{"formula": "manganese gallium nitride (Mn3GaN)", "sg": "P4/mmm", "xc": "PBEsol+SOC", "remark": "not the ground state", "net magnetization [μB/atom]": 0.00}
{"formula": "K2VMnF6", "sg": "Fm-3m", "xc": "HSE06", "net magnetization [μB/atom]": 0.20}
{"formula": "Fe3Co4Ge", "sg": "P4/mmm", "case": "at 8 GPa", "xc": "PBEsol+SOC", "net magnetization [μB/atom]": 1.78}
{"formula": "L12 MnNi3", "sg": "Pm-3m", "experimental value": "saturation moment per atom = 1.02 μB (Cu3Au type (L1_2))", "xc": "TM", "net magnetization [μB/atom]": 1.29}
{"formula": "MnFeSi4", "sg": "P4/mmm", "xc": "LAK", "net magnetization [μB/atom]": 0.16}
{"formula": "NbFeNiGa", "sg": "I-4m2", "xc": "HSE06", "net magnetization [μB/atom]": 0.54}
{"formula": "Ru3Ga", "sg": "Fm-3m", "xc": "PBEsol", "net magnetization [μB/atom]": 0.32}
{"formula": "AlCo2Ni", "sg": "P4/mmm", "xc": "HSE06", "remark": "doubtful: it relaxed to a cell whose proportions differ from the given one's by over 8%", "net magnetization [μB/atom]": 0.85}
{"formula": "LaPdMnGe2", "sg": "I-4m2", "case": "at 5 GPa", "xc": "BEEF-vdW", "net magnetization [μB/atom]": 0.76}
{"formula": "VAu5", "sg": "P2/m", "case": "-0.75% biaxial strain parallel to (001)", "xc": "HSE06", "net magnetization [μB/atom]": 0.00}
{"formula": "Na2MoBr6", "sg": "R-3", "case": "-3% strain applied along the [11-20] axis", "xc": "rVV10", "net magnetization [μB/atom]": 0.22}
{"formula": "EuCuGe3", "sg": "I4mm", "xc": "PBEsol+SOC", "net magnetization [μB/atom]": 1.36}
{"formula": "ordered EuSe0.25Te0.75", "sg": "R-3m", "xc": "HISS", "net magnetization [μB/atom]": 3.50}
{"formula": "Ca4Pt2FeNiN2", "sg": "I4/mmm", "case": "+1.6% (001) biaxial strain, out-of-plane dimension fixed", "xc": "EV93", "net magnetization [μB/atom]": 0.19}
{"formula": "BaCo2F6", "sg": "P-31m", "case": "+2.4% strain applied along the [11-20] axis", "xc": "PBEsol+U", "net magnetization [μB/atom]": 0.67}
{"formula": "Mn2SnS4", "sg": "Cmmm", "xc": "HSE06", "net magnetization [μB/atom]": 0.00}
{"formula": "VNi2Si2", "sg": "I4/mmm", "xc": "HISS", "net magnetization [μB/atom]": 0.34}
{"formula": "Pt2CoNi", "sg": "C2/m", "xc": "PBEsol", "net magnetization [μB/atom]": 0.78}
{"formula": "PdNi2Al", "sg": "P4/mmm", "case": "-1.5% strain applied along the [001] axis", "xc": "WC", "net magnetization [μB/atom]": 0.10}
{"formula": "LiRuF6", "sg": "P312", "case": "+2% biaxial strain in the (11-20) plane", "xc": "r2SCAN+D3(BJ)", "net magnetization [μB/atom]": 0.38}
{"formula": "Ni2Au", "sg": "I4/mmm", "xc": "AM05", "net magnetization [μB/atom]": 0.35}
{"formula": "Cd2Mn5Te7", "sg": "R3m", "case": "keeping the Cd2Zn5Te7 lattice", "xc": "r2SCAN", "net magnetization [μB/atom]": 1.79}
{"formula": "NiZnSn2O6", "sg": "R3", "xc": "LDA", "net magnetization [μB/atom]": 0.20}
{"formula": "SrFe2S4", "sg": "I4/m", "xc": "MS-PBEl", "net magnetization [μB/atom]": 0.00}